Simulation summary

Hf3Te2 (space group No. 139) was studied in DFT (r2SCAN), where its T_c using a Morel–Anderson pseudopotential μ* of 0.10 equals 0.24 K and its T_c using a Morel–Anderson pseudopotential μ* of 0.16 equals 0.00 K.

HfTa3C4 (space group No. 221) was studied in DFT (r2SCAN), where its T_c using a Morel–Anderson pseudopotential μ* of 0.10 equals 10 K and its T_c using a Morel–Anderson pseudopotential μ* of 0.16 equals 6.2 K.

La7Ni3 (space group P63mc) was studied in DFT (r2SCAN), where its T_c using a Morel–Anderson pseudopotential μ* of 0.10 equals 6.6 K and its T_c using a Morel–Anderson pseudopotential μ* of 0.16 equals 4.7 K.

Within PBEsol + spin-orbit coupling, NiPtCuGa (space group No. 47) is found to have a T_c using a Morel–Anderson pseudopotential μ* of 0.10 of 0.00 K and a T_c using a Morel–Anderson pseudopotential μ* of 0.16 of 0.00 K.

W3Mo (space group No. 225) was studied in DFT (r2SCAN), where its T_c using a Morel–Anderson pseudopotential μ* of 0.10 equals 0.00 K and its T_c using a Morel–Anderson pseudopotential μ* of 0.16 equals 0.00 K.

Within DFT (r2SCAN), Mg2Pd (space group No. 227) is found to have a T_c using a Morel–Anderson pseudopotential μ* of 0.10 of 0.00 K and a T_c using a Morel–Anderson pseudopotential μ* of 0.16 of 0.00 K.

Heusler Ni2ZrSn was studied in PBEsol + spin-orbit coupling, where its T_c using a Morel–Anderson pseudopotential μ* of 0.10 equals 3.5 K and its T_c using a Morel–Anderson pseudopotential μ* of 0.16 equals 1.9 K.

Within PBEsol + spin-orbit coupling, half-Heusler MgPtSb is found to have a T_c using a Morel–Anderson pseudopotential μ* of 0.10 of 0.27 K and a T_c using a Morel–Anderson pseudopotential μ* of 0.16 of 0.00 K.